1. InGa3P3Bi (R3m, rhombohedral): GFN1-xTB (tight binding) shear modulus (Hill average) 25.50 GPa, Young's modulus (Hill average) 66.98 GPa, elastic constant C11 95.60 GPa, elastic constant C12 43.84 GPa, elastic constant C13 37.79 GPa, elastic constant C33 108.5 GPa
2. ZrSnS2Se2 (P-3m1, trigonal): rVV10 shear modulus (Hill average) 21.44 GPa, Young's modulus (Hill average) 53.83 GPa, elastic constant C11 108.8 GPa, elastic constant C12 29.37 GPa, elastic constant C13 14.80 GPa, elastic constant C33 39.28 GPa